AM05 predicts that Ca2Pt2Ga (space group P-1) has a density of states within about 0.4 eV of the Fermi energy of 0.353 states/eV per atom.

AM05 predicts that Mn_Co in RhCoZnSn (space group F-43m) (12.5% Mn) (remark: doubtful) has a density of states within about 0.4 eV of the Fermi energy of 0.557 states/eV per atom, a spin polarization near the Fermi level of 12.37 %, a total spin moment per cell of 0.748 μ_B and a highest spin magnetic moment among all atomic sites of 2.836 μ_B.

r2SCAN meta-GGA gives Bi substituting for Si in Hf2IrSi2 (space group C2/m) (1 in 12) an a of 8.869 angstrom, a b of 8.923 angstrom, a cell parameter along the c axis of 4.205 angstrom, an average of the 9 shortest interatomic distances from the doping site of 2.820 angstrom and a ΔV/V (per-atom volumes) of 3.054 %.

GGA-PBEsol gives Cr8Ru (space group I4/mmm) a cell volume per atom of 11.5 A^3/atom.

HISS gives the (1 0 0) face of CaTiN2 (space group Pmmn) (5.4 Å film) (remark: doubtful: it includes the strain energy of another functional's geometry) a surface energy of 1.50 J/m².

HSE06 hybrid DFT gives Cl_O (site 1 of 4) in CoP2O7 (space group C2) (1 in 21) (remark: doubtful) a theoretical largest Eg near the Fermi energy of 1.206 eV.

HISS predicts that a two-dimensional (2D) nanosheet of YSiTe3 has an electron affinity of 4.52 eV.

TASK gives the (0 0 1) face of ScNiP (space group Pnma) (7.0 Å film) a vacuum work function of 2.11 eV.

r²SCAN+D3(BJ) predicts that W2ReS3Se3 (space group Cm) has an average interlayer spacing of 6.346 angstrom.

GGA-PBEsol predicts that a slab model of the (110) surface of Y2ZnIn (about 10 Å thick, with Sn for the outermost In) has a vacuum work function of 3.67 eV.

HSE06 hybrid DFT predicts that Pb_Al (next to 2 N) in Ga3Al2N2As3 (space group Cm) (1 in 8) (remark: doubtful: it includes the strain energy of another functional's geometry) has a substitution energy of 2.28 eV.

TM predicts that the (10-10) surface of V2WB6 (space group P6/mmm) (9.0 Å film) (remark: doubtful) has a density of states within about 0.2 eV of the Fermi energy of 0.563 states/eV per atom.

PET-OMat-S (machine-learned potential) predicts that the (110) surface of HfMoO4 (space group I41/amd) (3.5 Å film) has a surface energy of 1.03 J/m².

r2SCAN meta-GGA gives the (0 1 0) face of RbNbS3 (space group Cmc21) (6.1 Å film) a theoretical bandgap of 0.42 eV.

GGA-PBEsol gives Ge_Ni[0] in Y2NiGe3 (space group P6/mmm) (24-atom cell) a density of states within about 0.4 eV of the Fermi energy of 0.367 states/eV per atom.

GGA-PBEsol predicts that Sb_Si (site 4 of 6) in Si8CGe7 (space group Pmm2) (1 in 16) has a density of states within about 0.4 eV of the Fermi energy of 0.108 states/eV per atom.